Simulation summary

4H-silicon carbide (#186), missing C atom, 4H phase, q = 0, C lattice site with 4 C–Si distances of 1.89 Å / r²SCAN (remark: such values missed their lab check) / initial-state C 1s binding-energy shift from the perfect crystal (one atom 2.9 Å from the defect's centre): 0.43 eV / initial-state C 1s binding-energy shift from the perfect crystal (mean over 3 atoms 3.0 Å from the defect's centre): 0.44 eV / initial-state C 1s binding-energy shift from the perfect crystal (mean over 5 atoms 3.1 Å from the defect's centre, the lower in value of 2 sorts there): -0.06 eV / initial-state C 1s binding-energy shift from the perfect crystal (mean over 3 atoms 3.1 Å from the defect's centre, the higher in value of 2 sorts there): -0.01 eV
cubic diamond (carbon), substitutional Mg impurity next to a native C interstitial, in the q = -2 charge state / r²SCAN (remark: such values missed their lab check) / initial-state C 1s binding-energy shift from the perfect crystal (one atom 0.4 Å from the defect's centre): -1.26 eV / initial-state C 1s binding-energy shift from the perfect crystal (one atom 1.3 Å from the defect's centre): -1.82 eV / initial-state C 1s binding-energy shift from the perfect crystal (one atom 1.7 Å from the defect's centre, the lower in value of 2 sorts there): -2.87 eV / initial-state C 1s binding-energy shift from the perfect crystal (mean over 2 atoms 1.7 Å from the defect's centre, the higher in value of 2 sorts there): -0.72 eV / initial-state C 1s binding-energy shift from the perfect crystal (one atom 2.0 Å from the defect's centre): -6.08 eV / initial-state C 1s binding-energy shift from the perfect crystal (mean over 2 atoms 2.5 Å from the defect's centre): -1.17 eV